First-principles data

With DD-PBE0 on r²SCAN geometries, we obtain for an extra Au atom in organosilicate glass (SiCOH) with one methyl group to each Si (charge -1, Fermi level at mid-gap, mean over cells' lowest sites) (remark: not checked against measurements; the glass is a bond-switching model) a solution energy relative to a free Au atom of 0.98 eV.
With r²SCAN+rVV10, we obtain for the band of the bend of CH bonded to two C and three W (mixed with the skeletal bend at CH bonded to two C and three W; bend of CH bonded to two C and two W; the 3rd highest in wavenumber of 3 such; one mode per cell) at the reacting site after the step RuCp2 → Ru(C5H5)* + C5H5* on clean W(110) (simulation cell of 1.1 nm²) (remark: such values missed their lab check in r2SCAN+rVV10; the product may have lower forms) a band position (harmonic approximation) of 751 cm^-1.
Calculations on the first intermediate in the aqueous cleavage of the Ga-O bond of Ga(OH)2(H2O)-OGa(OH)2(H2O) (a cluster model of Ga2O3) by two HF (3 further explicit waters, etchant at 1 mol/L, its parts already together, a path on which the metal first binds the new group; at this point: with the bond whole and a new group other than water on the metal) with B3LYP-D4/C-PCM yield a ∠(new ligand–central atom–leaving group) of 179 °.
With DD-r²SCAN, we obtain for a Pd<sub>Ge</sub> center in Ge (spin magnetic moments of 1 and 0 μB in charge states -1 and -2, respectively) (remark: the spin is unsure) a double acceptor level (1-/2-) above E<sub>v</sub> of 0.63 eV and a double acceptor level (1-/2-) below E<sub>c</sub> of 0.08 eV.
With RPBE//r²SCAN+rVV10, we obtain for the reaction Co(hfac)2* → Co vacancy + Co(hfac)2(g) at a top Co atom (originally bonded to 5 F) on (110)-oriented CoF<sub>2</sub> surface (cell area 1.25 nm²) (remark: not checked against measurements; another spin state is close in energy; its electronic state is in doubt) an energy required for desorption of the etch product of -1.46 eV.
With HSE06 on r²SCAN geometries, we obtain for cleavage fracture on (10-14) planes in hexagonal SiC (space group P6<sub>3</sub>mc) (4H, interlayer spacing 0.16 Å at the cut, complementary Si- and C-terminated faces) (remark: not checked against measurements; may be of another magnetic state; may depend on the slab's thickness) an ideal work of separation to form two surfaces relaxed with (1×1) periodicity of 6.75 J/m2.
Calculations on a surface Al atom (bonded to 4 O; 3.0 Å below the adsorbate-free surface's top heavy atom) beside reacted ZrCp(NMe2)3 (turned into C11H24N3Zr (with H from the slab, on O)) on amorphous Al<sub>2</sub>O<sub>3</sub> surface with OH at an areal density of 7.2 nm⁻² (coverage 0.45 × 10¹⁴ cm⁻²) with HSE06 ΔSCF on r²SCAN+rVV10 geometries (remark: its lab check passed, but had no case like this; one small patch, and a learned potential made the glass; the surface is metastable, as it has a lower form; other products may be lower) yield an E<sub>B</sub>(Al 2p3/2) − E<sub>B</sub>(substrate Al 2p3/2) of 0.19 eV.
Calculations on the C<sub>O</sub>–Nb<sub>Zr</sub> center in monoclinic ZrO<sub>2</sub> (space group P2<sub>1</sub>/c) (+3 charge state, on the oxygen site with 3 zirconium neighbors between 2.05 and 2.16 Å) with r²SCAN yield an O Bader charge averaged over 2 atoms located 3.3 Å from the center of the defect of -1.33 e, a Q_Zr (Bader, single atom at r = 3.3 Å from the defect centre) of 2.65 e, an O Bader charge averaged over 2 atoms located 3.4 Å from the center of the defect of -1.31 e, a Q_O (Bader, single atom at r = 3.5 Å from the defect centre) of -1.36 e and a Q_Zr (Bader, single atom at r = 3.5 Å from the defect centre) of 2.69 e.
With HSE06 on r²SCAN geometries, we obtain for an O atom (bonded to 4 In; 2.78 Å from the defect) at an O vacancy holding two H (charge +2; as one H on metal and a hydroxyl; the missing O was bonded to 3 In; nearest metals In at 2.0 Å, In at 2.1 Å, In at 2.3 Å, Zn at 3.4 Å and In at 3.6 Å) in amorphous In-Zn oxide (In:Zn = 5:1) (remark: such values missed their lab check; a learned potential made the glass) an oxygen-17 quadrupolar coupling C_Q of -2.64 MHz.
Calculations on rutile TiO2 with 1 Dy for Ti and 1 F for O in 16 formula units (lowest arrangement found, stress-free, space group Cm, the ideal rutile cell's axes a ≤ b) with DFT-LDA (remark: the same calculation in r2SCAN+rVV10 missed its lab check; the rutile cell can't hold a distortion that may lower it; the cell is polar, so this may be a frozen ferroelectric's response; undoped rutile TiO2 comes out much too soft) yield a frequency of the soft mode polarized along a of 87 cm^-1, a soft-mode frequency along the b axis of 87 cm^-1, a polar soft-mode frequency ω<sub>SM</sub> along c of 61 cm^-1, a fraction of the a-axis ionic permittivity due to the soft mode of 0.15, a Δε<sub>soft</sub>/ε<sub>ion</sub> along b of 0.27 and a soft-mode share of the c-axis lattice permittivity of 0.49.
With r²SCAN-D4//ωB97X-D3(BJ), we obtain for the gas-phase abstraction Pt(MeCp)(CH3)3 + O → Pt(cyclo[C(CH2)CHCHCHCH])(CH3)3 + OH (remark: the same calculation in ωB97M-V missed its lab check on activation energies) an enthalpy of activation at 298 K (triplet pathway, from separated reactants) of -40.5 kJ/mol.
Calculations on Σ3 (112)[1-10] symmetric tilt grain-boundary diffusion of the substitutional Zn–vacancy pair, vacancy on Al sites, in CsCl-type IrAl with r²SCAN (remark: not checked against measurements) yield an E<sub>m</sub> along [1-10] of 2.25 eV, an E<sub>m</sub> along [11-1] of 3.05 eV, a minimum migration barrier over directions, relative to the bulk value of -0.33 eV and a migration barrier in the easiest direction minus the bulk's, plus the segregation energy of 0.05 eV.
With LAK on r²SCAN geometries, we obtain for an O atom (bonded to 2 In and 1 Zn; 2.77 Å from the defect) at interstitial H (charge -1; as H on metal; nearest metals Zn at 1.6 Å, Ga at 1.8 Å, In at 2.8 Å, In at 3.1 Å and In at 3.3 Å) in amorphous oxide with a metal composition of In:Ga:Zn = 2:1:2 (remark: such values missed their lab check; a learned potential made the glass; usually not the lowest form at this charge) an oxygen-17 quadrupolar coupling C_Q of 4.46 MHz.
Calculations on F⁻ production by DEA to gas-phase MoF<sub>5</sub>(NiPr<sub>2</sub>) with MoF<sub>4</sub>(NiPr<sub>2</sub>) as the neutral fragment with PBE0-D3(BJ)//ωB97X-D3(BJ) (remark: not checked against measurements) yield a 0 K thermochemical limit for the reaction of 0.00 eV.
Calculations on O-deficient site (V_O) with 2 H added, close to the a-SiO<sub>2</sub>/a-InGaZnO<sub>4</sub> interface (at a depth of 3.1 Å in amorphous InGaZnO<sub>4</sub> from interface 2) with HSE (remark: one site in one model) yield a spin-only total magnetic moment of the supercell, charge state +2 of 0.00 Bohr magnetons.
With LAK with a full core hole on r²SCAN geometries, we obtain for an O atom (of a hydroxyl; neighbours Ga at 1.94 Å (which has 4 O), Zn at 2.04 Å (4 O); H at 0.970 Å; 0.97 Å from the defect) at interstitial H (charge +1; as a hydroxyl; nearest metals Ga at 2.5 Å, Zn at 2.5 Å, In at 3.0 Å, Ga at 3.4 Å and In at 3.4 Å) in amorphous oxide with a metal composition of In:Ga:Zn = 1:4:1 (1 eV line broadening, absolute energy scale set by the measured peak of ZnO) (remark: such values missed their lab check; a learned potential made the glass) an O K-edge absorption onset at a cross section of 0.25 Mb of 533.84 eV, an intensity-weighted mean energy of the O K-edge absorption (528–548 eV) of 539.27 eV and a photon energy at the only peak of the oxygen K-edge X-ray absorption spectrum of 536.4 eV.